{"compound": "Ca3AsPO8", "space_group": "R3m", "method": "SevenNet-l3i5 (machine-learned potential)", "E_f [eV atom⁻¹]": -2.54}
{"compound": "Sn5MgO6", "space_group": "Pmm2", "method": "rVV10", "E_f [eV atom⁻¹]": -1.60}
{"compound": "Al4GaAs5", "space_group": "Cm", "method": "PBEsol", "E_f [eV atom⁻¹]": -0.41}
{"compound": "ilmenite potassium metaantimonate", "method": "RPBE", "E_f [eV atom⁻¹]": -1.44}
{"compound": "WHfN2", "space_group": "P-6m2", "method": "PBEsol", "E_f [eV atom⁻¹]": -1.10}
{"compound": "K4Ag2NbVS8", "space_group": "F222", "method": "MS2", "remark": "doubtful: it includes the strain energy of another functional's geometry", "E_f [eV atom⁻¹]": -1.02}
{"compound": "Ta4CN", "space_group": "P21/m", "method": "MS2", "remark": "doubtful: it includes the strain energy of another functional's geometry", "E_f [eV atom⁻¹]": -0.72}
{"compound": "TaZrHfS6", "space_group": "Cm", "system": "nanosheet, number of layers: 1", "method": "PET-OMAD-S (machine-learned potential)", "remark": "doubtful: it includes the strain energy of another functional's geometry", "E_f [eV atom⁻¹]": -1.39}
{"compound": "TiHf3O8", "space_group": "I-42m", "method": "PBEsol", "E_f [eV atom⁻¹]": -3.42}
{"compound": "Sc4SeTe5", "system": "sheet", "method": "r2SCAN", "remark": "doubtful: it includes the strain energy of another functional's geometry", "E_f [eV atom⁻¹]": -1.32}
{"compound": "AlGa3O6", "space_group": "R3", "method": "PBE+rVV10L", "remark": "doubtful: it includes the strain energy of another functional's geometry", "E_f [eV atom⁻¹]": -2.20}
{"compound": "LaP3O9", "space_group": "C2221", "method": "PBEsol+D3", "remark": "doubtful: it includes the strain energy of another functional's geometry", "E_f [eV atom⁻¹]": -2.56}
{"compound": "Al8N2As4SbP", "space_group": "Fmm2", "method": "MACE-MPA-0 (machine-learned potential)", "E_f [eV atom⁻¹]": -0.46}
{"compound": "MoSi2-type Hf2Cu", "space_group": "I4/mmm", "method": "SevenNet-l3i5 (machine-learned potential)", "E_f [eV atom⁻¹]": -0.17}
{"compound": "Ga2AlTiO6", "space_group": "R3", "method": "RPBE", "remark": "doubtful: it includes the strain energy of another functional's geometry", "E_f [eV atom⁻¹]": -2.10}
{"compound": "IrO2 (iridium(IV) oxide)", "space_group": "P42/mnm", "method": "LDA", "E_f [eV atom⁻¹]": -1.27, "lab value": "formation enthalpy = -240.16 kJ/mol (298 K)"}